r2SCAN+rVV10 run on Si(OEt)4 adsorbed on bare Al(111), coverage 0.91 per nm², intact finished: shortest bond from adsorbate O to surface Al = 2.27 Å, largest change in C-O bond length on adsorption = 0.048 Å, largest change in Si-O bond length on adsorption = 0.034 Å